{"compound": "tetragonal RaHgBr4", "space_group": "No. 141", "method": "hybrid DFT (HSE06)", "theoretical energy band gap [eV]": 3.46}
{"compound": "rhombohedral K3Ce3NpS8", "space_group": "No. 166", "method": "hybrid DFT (HSE06)", "theoretical energy band gap [eV]": 2.44}
{"compound": "rhombohedral CoCr2TiO6", "space_group": "No. 146", "method": "hybrid DFT (HSE06)", "theoretical energy band gap [eV]": 3.57}
{"compound": "YSc2MgZn4", "space_group": "R-3m", "method": "DFT (r2SCAN)", "theoretical energy band gap [eV]": 0.00}
{"compound": "orthorhombic Bi2MnTeO8", "space_group": "No. 65", "method": "hybrid DFT (HSE06)", "theoretical energy band gap [eV]": 0.00}
{"compound": "triclinic Ba4Ag2Mn2O2(AsO3)(AsO4)3", "space_group": "No. 1", "method": "r²SCAN+U", "theoretical energy band gap [eV]": 1.30}
{"compound": "hexagonal La3MnWO6S3", "space_group": "No. 176", "method": "hybrid DFT (HSE06)", "theoretical energy band gap [eV]": 0.80}
{"compound": "PdSn4S3", "space_group": "Pm", "method": "hybrid DFT (HSE06)", "theoretical energy band gap [eV]": 0.00}
{"compound": "monoclinic BaGaN", "space_group": "No. 8", "method": "hybrid DFT (HSE06)", "theoretical energy band gap [eV]": 0.00}
{"compound": "tetragonal La8Pd5Pt", "space_group": "No. 82", "method": "DFT (r2SCAN)", "theoretical energy band gap [eV]": 0.00}
{"compound": "tetragonal FeNi2Rh5", "space_group": "No. 139", "method": "DFT (r2SCAN)", "theoretical energy band gap [eV]": 0.00}
{"compound": "tetragonal TbS2 (terbium disulfide)", "space_group": "No. 129", "method": "hybrid DFT (HSE06)", "remark": "4f levels left out", "theoretical energy band gap [eV]": 0.00}